Simulation summary

| compound | symmetry | theory | result |
|---|---|---|---|
| Ba2SrSn2 | P4/mbm, no. 127 | r2SCAN | mean Bader charge on barium atoms 1.14 e; mean Bader charge on strontium atoms 1.06 e; mean Bader charge on tin atoms -1.59 e |
| BaSrZnSe3 | Pnma, no. 62 | r2SCAN+rVV10 | mean Bader charge on barium atoms 1.44 e; mean Bader charge on strontium atoms 1.52 e; mean Bader charge on zinc atoms 0.74 e; mean Bader charge on selenium atoms -1.23 e |